Calculated properties

[LDA] ordered Ta0.5Nb0.5N (Cm, #8), -1.2% uniaxial strain parallel to [001]: average volume per atom = 11 A^3/atom